DFT results

1. TiN (Fm-3m), B step (close-packed, with a triangular microfacet) on the N-ended (111) surface, unreconstructed, one layer high, from the vicinal (221) surface with terraces 8.6 Å wide, second lowest-energy edge termination in PBEsol at midway chemical potentials, whose least coordinated atom is N with 2 neighbours, with 0.33 more N atoms per period than the crystal and its terraces would have: RPBE on rescaled PBEsol geometries (remark: such dipoles came out smaller than the few measured ones) step-induced dipole moment μ per edge repeat (μ > 0 lowers the work function) -0.214 D
2. NiAl (Pm-3m), step along [011] on the Al-ended (100) surface, unreconstructed, one layer high, from the vicinal (2 -1 1) surface with terraces 4.0 Å wide, third lowest-energy edge termination in PBEsol at midway chemical potentials, whose least coordinated atom is Al with 4 neighbours, with 1 more Al atom per period than the crystal and its terraces would have: DFT (PBEsol) (remark: such dipoles came out smaller than the few measured ones) step-induced dipole moment μ per edge repeat (μ > 0 lowers the work function) -0.215 D